First-principles data

According to r2SCAN+rVV10+SOC, the magnesium cadmium mercury selenide Mg2CdHgSe4 (Cm) has a hole mass (harmonic mean over directions) of 0.330 m_e. According to HLE16, a neutral missing Mg atom in MgRbBO3 (P213) (24-atom cell) has a net spin moment of the cell of 2 μB and a largest spin moment on one atom of 0.357 μB. According to PET-OMAD-S (machine-learned potential), a (001) slab of Rh-Ga compound Rh2Ga5 (C2/c) (7.1 Å film) has a surface energy of 0.93 J/m². According to PBEsol, the lead copper fluoride PbCuF4 (C2/m) has a volume of 15.2 Å³ per atom. At the HSE06+D3 level, Sb4P2TeS3 (Cm) shows a density of 5.177 g/cm³, a mean distance to the nearest neighbour of 2.442 Å, a lattice constant a of 10.84 Å, a lattice constant b of 3.930 Å, a lattice constant c of 12.63 Å and a β of the conventional cell of 113.0 °. At the HSE06 level, Br on the Te site (site 3 of 4) in GeBi4Te7 (P-3m1) (1 in 21) (remark: doubtful: it includes the strain energy of another functional's geometry) shows a substitution energy of 0.10 eV. According to LDA, the neutral H interstitial in calcium aluminum silicide Ca4Al3Si (Pmm2) (32-atom cell, from the pure elements) (remark: doubtful: it includes the strain energy of another functional's geometry) has a formation energy of -0.81 eV. According to PBEsol, ordered K2.5Li0.5As (R-3m) has a mean electron effective mass of 0.13 electron masses.